Computed values

Compound & Space group & System & Theory & Result \\
\hline
Pb2MgS2Se & P3m1 & - & GGA-PBEsol & elastic stiffness coefficient c13 46.84 GPa; elastic stiffness coefficient c33 96.31 GPa; elastic stiffness coefficient c44 42.86 GPa; ν_VRH 0.285; aggregate compressional wave velocity VP 3.909 km/s; shear sound speed (polycrystalline) 2.144 km/s \\
Zn3Cu2Rh2(0001) slab & R-3m & film 12.0 angstroms in thickness & GGA-PBEsol & surface energy per unit area 1.6 J m-2 \\
BiSrNa & - & film, in (10-10) orientation,, thickness t ≈ 7 Å (ordered-cell indices), Ba substitution at the outermost Sr sites & r²SCAN & ionization energy 2.7 eV \\
Fe3Al4 & C2/m & - & HSE03 & electronic DOS in a window of about ±0.4 eV centered on the Fermi energy 0.244 states/eV per atom; degree of spin polarisation around EF -22.91 %; maximum atom-resolved spin moment 2.637 μB \\